Task: estimate the vdW-DF2 result for the (11-20) surface of Sc2SiSe [R-3m, No. 166] (t_film = 7.6 Å) (remark: doubtful: it includes the strain energy of another functional's geometry).
Answer: surface energy 1.15 J/m2